DFT results

At the r²SCAN+rVV10 level, IST (No. 164) shows a bulk modulus of 53 GPa.
At the r²SCAN+rVV10 level, KNa2VO4 (I-42m) shows a bulk modulus of 50 GPa.
According to r²SCAN+rVV10, ordered InTe$_{0.75}$Se$_{0.25}$ (No. 13) has a bulk modulus of 52 GPa.
At the r²SCAN level, MAX-phase Hf$_{2}$SnN shows a bulk modulus of 161 GPa.
At the r²SCAN level, Fe$_{14}$CoSi (No. 65) shows a bulk modulus of 177 GPa.
According to r²SCAN, Hf$_{2}$B$_{3}$ (No. 63) has a bulk modulus of 231 GPa.
At the r²SCAN level, Dy$_{3}$Rh$_{7}$Si$_{4}$ (No. 12) shows a bulk modulus of 174 GPa.
According to r²SCAN+rVV10, Sc$_{4}$Sb$_{3}$ (No. 220) has a bulk modulus of 78 GPa.
At the r²SCAN level, LuGe2 (Cmcm) shows a bulk modulus of 81 GPa.
According to r²SCAN, LaPtIn (No. 189) has a bulk modulus of 94 GPa.
According to r²SCAN, In$_{5}$SnSb$_{3}$Te (No. 1) has a bulk modulus of 40 GPa.
At the r²SCAN level, ordered Sc$_{0.25}$Ga$_{0.75}$N (No. 8) shows a bulk modulus of 178 GPa.
At the r²SCAN+rVV10 level, Ag$_{2}$SnSe$_{2}$S (No. 36) shows a bulk modulus of 48 GPa.
According to r²SCAN, HfZrC (No. 12) has a bulk modulus of 130 GPa.
At the r²SCAN+rVV10 level, Ga$_{3}$SiCN$_{3}$ (No. 6) shows a bulk modulus of 208 GPa.
At the r²SCAN level, TbCuOSe (No. 129) shows a bulk modulus of 92 GPa.
At the r²SCAN level, Mg$_{6}$IrTl$_{2}$ (No. 189) shows a bulk modulus of 53 GPa.
At the r²SCAN level, double perovskite Sr$_{2}$YSbO$_{6}$ shows a bulk modulus of 145 GPa.
At the r²SCAN level, TlHoTe$_{4}$ (No. 125) shows a bulk modulus of 34 GPa.
At the r²SCAN+rVV10 level, Ba$_{2}$HgI$_{6}$ (No. 14) shows a bulk modulus of 21 GPa.
At the r²SCAN level, Zr3Rh (I-42m) shows a bulk modulus of 116 GPa.
According to r²SCAN, MgCdSeS (No. 29) has a bulk modulus of 55 GPa.
According to r²SCAN, Zn2SiS4 (I-4) has a bulk modulus of 53 GPa.
At the r²SCAN+rVV10 level, DySiO (No. 166) shows a bulk modulus of 120 GPa.